With DD-PBE0 on r2SCAN geometries, we obtain for an added Au atom in a-Si2N2O (average of the lowest-energy sites of the cells) (remark: not checked against measurements; a learned potential made the glass) a trap level E_t − E_v (−1/+1) of 2.78 eV.
Calculations on Cu_i at the 30° Sb-core Shockley partial in AlSb (F-43m) (Burgers vector 1/6⟨112⟩, line along ⟨110⟩, glide plane (111), core structure: glide set, with its core atoms paired along the line, one defect per 17.5 Å of line) with HSE06 on r2SCAN geometries (remark: the same calculation in r2SCAN missed its lab check in Si; the clean core has a lower form, which was corrected for; includes the potential of a charged line, which depends on the cell) yield a defect–dislocation binding energy at E_F = E_V + 0.14 eV, positive for attraction of 0.01 eV and a defect–dislocation binding energy at E_F = E_V + 1.01 eV, positive for attraction of 1.42 eV.
With HISS, we obtain for the (Si_C + V_C) complex in 4H-SiC (first defect on the hexagonal (h) and second on the cubic (k) C site, net magnetic moment 0 μB when the charge is 0 and 1 μB when it is -1) (remark: such barriers missed their lab check, and real ones can be far lower) a classical electron capture barrier at charge 0 from the configuration coordinate diagram of 0.00 eV and a Marcus-theory energy barrier to electron capture, initial charge 0 of 0.00 eV.
With HSE06 on r2SCAN geometries, we obtain for a Zn atom (bonded to 4 O; to 5 O without the defect; 3.34 Å from the defect) at interstitial H (charge -1; as H on metal; nearest metals Zn at 1.7 Å, Zn at 1.8 Å, Zn at 2.7 Å, Zn at 3.0 Å and Zn at 3.3 Å) in amorphous Ga-Zn oxide (Ga:Zn = 1:2) (remark: such values missed their lab check; a learned potential made the glass; usually not the lowest form at this charge; includes a lasting rearrangement of the glass) a ⁶⁷Zn quadrupolar coupling constant C_Q of 19.2 MHz.
Calculations on an O atom (bonded to 1 Ga and 2 Zn at 1.81 to 1.99 Å) in amorphous Ga-Zn oxide (Ga:Zn = 1:5) (defect-free, quenched sample 3) with HSE06 on r2SCAN geometries (remark: such values missed their lab check; a learned potential made the glass) yield a ¹⁷O quadrupole coupling constant (C_Q) of -4.37 MHz.
Calculations on interstitial H in non-crystalline In-Si oxide of metal ratio In:Si = 5:1 (E_F at CBM, ½H2 as reference state, 155-atom structure no. 3) with DD-PBE0 (remark: a learned potential made the glass; the activation energy is too high, to judge by measurements on In-Ga-Zn oxides) yield a combined formation (lowest) and long-range migration energy, E_f + E_b, in the +1 charge state of 0.54 eV.
With DFT-r2SCAN, we obtain for an In atom (bonded to 4 O; to 5 O without the defect; 2.09 Å from the defect) at an O vacancy (charge +2; the missing O was bonded to 1 In, 1 Ga and 1 Zn; nearest metals In at 2.1 Å, Zn at 2.3 Å, Ga at 2.6 Å, Ga at 3.7 Å and Ga at 3.9 Å) in amorphous 1:2:1 indium-gallium-zinc oxide (remark: not checked against measurements; a learned potential made the glass; without the cell's charged background, about 0.2 eV higher per unit of positive charge; with the core hole its sign may differ) an initial-state In 1s core-level binding energy shift relative to the In average in the defect-free film of 0.37 eV and a change in the atom's initial-state In 1s binding energy on introducing the defect of 0.28 eV.
With DFT (LDA), we obtain for a CuInP2S6-type monolayer of CuInP2Se6 (at -1% biaxial strain, uniform polarization reversal at fixed lattice) (remark: not checked against measurements) a switching energy barrier of 32.15 meV per 10-atom cell.